amorphous InGaZnO4 of low density (5.24 g/cm³), O atom (bonded to 3 In and 1 Ga at 1.89 to 2.29 Å), defect-free, quenched sample 6
functional: DFT-r2SCAN
remark: such values missed their lab check; a learned potential made the glass
NQCC C_Q for ¹⁷O: 2.26 MHz
EFG asymmetry parameter η: 0.28